Simulation summary

monoclinic GeSi3 in #11
functional: HSE06
calculated lowest direct band-gap energy E_dir: 0.820 eV